r²SCAN+rVV10 gives the (201) facet of Gd2Rh2Hg intermetallic in P4/mbm, tetragonal a work function Φ of 3.38 eV.
DFT (r2SCAN) predicts that the (110) facet of Ti6In2O (titanium indium oxide) in C2/m, monoclinic has a work function Φ of 4.26 eV.
DFT (r2SCAN) gives the (101) facet of YNiSn3 intermetallic in Pbcm, orthorhombic (spin-paired calculation) a work function Φ of 3.90 eV.
DFT (r2SCAN) predicts that the (100) surface of Mg5Rh6Sb in Immm has a work function Φ of 4.32 eV.